We ran r²SCAN+rVV10 on CF2 adsorbed on bare MgO(100) (coverage 0.71 per nm², intact) (remark: at best metastable, as a reacted form is lower in r2SCAN+rVV10) and found that its shortest bond from adsorbate F to surface Mg is 2.22 Å, its shortest bond from adsorbate C to surface Mg is 2.15 Å, its shortest bond from adsorbate C to surface O is 1.40 Å and its largest change in C-F bond length on adsorption is 0.150 Å.